Crystal; System; Theory; Remark; Result
tetragonal BaTiO3 with Ta replacing Ti at the 180° domain wall on (100); epitaxially strained to SrTiO3 (a and b fixed), charge state q = +1, defect at fractional coordinates (0.5, 0.5, 0.5) of the non-polar parent cell, one defect per 65 Å² of wall, planar wall motion; HSE06 on r2SCAN+rVV10 geometries; "not checked against measurements; uncorrected for its images' field, which can attract the wall; may not be converged with the cell's length"; "activation energy of the single wall step that crosses the defect, taken in the easier direction 0.280 eV; activation energy of the single wall step that crosses the defect, taken in the harder direction 0.280 eV; overall activation energy for the domain wall to cross the defect, easier direction 0.420 eV; overall activation energy for the domain wall to cross the defect, harder direction 0.420 eV"
adsorbed OH on the (211) surface of iridium; in-plane cell area 1.09 nm²; RPBE//rev-vdW-DF2; at best metastable in rev-vdW-DF2; mean energy of formation per adsorbate from H2O(g) and H2(g) at 11.0 per nm² 0.18 eV
non-crystalline HfO2 with 6.7 surface OH groups per square nanometer; "reaction Hf(NMe2)4 → HfC8H24N4(H)* (in which the surface's O-H bond parts, with what it took from the surface in brackets; Hf(NMe2)4 = tetrakis(dimethylamido)hafnium) at a full inhibitor layer of hexanethiol (bound by HexSH + OH* → C6H13S* + H2O; 4.2 per nm²), 1.19 nm² slab cell, gas phase at 10 Pa"; transition-state theory on rev-vdW-DF2//r2SCAN+rVV10; "not checked against measurements; one patch of a glass that a learned potential made; other bonds change too; the product can fall back, so it assumes a further step that takes 1 s; with estimated vibrations"; "log₁₀ of the net reaction rate per surface site (s⁻¹) at 150 °C, side reactions ignored -25.9; log₁₀ of the net reaction rate per surface site (s⁻¹) at 250 °C, side reactions ignored -22.9; log₁₀ of the net reaction rate per surface site (s⁻¹) at 350 °C, side reactions ignored -22.4"
CH3C(CH)O(ads) → CH3C(C)O(ads) + H(ads) on the Mo(321) surface; -; rev-vdW-DF2; this method missed its lab check; Ea from the adsorbed reactant 0.32 eV
wet-etch step in which aqueous F⁻ breaks the Si-C bond of the SiC or SiCO model cluster Si(OH)3-CH2SiH3; explicit solvation by 6 further H2O, 1 mol dm⁻³ etchant, by an associative mechanism; ωB97M-V/SMD//B3LYP-D4; "this method missed its lab check; the change with temperature is unreliable"; "maximum Gibbs energy rise from the reactants or any minimum to a later transition state at 80 °C 139.9 kJ mol⁻¹; per-bond log10 TST rate (rate in s⁻¹) for 1 M etchant at T = 80 °C -7.8"
(0001) surface of β-Si3N4 covered by 6.0 NH2 and 6.0 NH per nm²; "reaction Ru(chd)(CO)3 → Ru(chd)(CO)2* + CO (neutral ligand's displacement; chd = 1,3-cyclohexadiene), A = 1.50 nm² per surface cell"; r2SCAN+rVV10; not checked against measurements; "energy of adsorption before reaction, with negative values for bound states -0.59 eV; energy of reaction between isolated reactants and isolated products 0.49 eV; E_rxn at the most stable site found (separated products vs. separated reactants) 0.39 eV; energy of the adsorbed products relative to the separated reactants, before desorption 0.36 eV; desorption energy of the volatile product 0.13 eV"
α-cristobalite SiO2(101) at a surface fluorine density of 4.9 nm⁻²; reaction Si* + F* + CH3COOH(g) → Si(CH3COO)* + HF(g) at a top Si atom (originally bonded to 3 O and 1 F), surface area of 1.63 nm² per cell; RPBE//r2SCAN+rVV10; not checked against measurements; reaction energy of the ligand's uptake 0.66 eV
gaseous Ta(SH)2; name: bis(sulfanyl)tantalum; r2SCAN-D4//ωB97X-D3(BJ); a ground state's spin is unsure; electronic energy of the S = 3/2 state relative to the S = 1/2 state -0.01 eV